Calculated properties

1. 3C-silicon carbide, point defect Sc_C, charge state +1, off-site Sc (interstitial–vacancy-like), free-carrier scattering neglected, defect concentration 1×10²⁰ cm⁻³: PBEsol (partly with r2SCAN force constants) + T-matrix and Boltzmann transport (remark: the same calculation in r2SCAN missed its lab check on dopants that give free carriers; may not be converged in the phonon mesh; from a small supercell, whose images affect the defect strongly) lattice thermal conductivity at 300 K with defect scattering from the mass difference only 298 W/m·K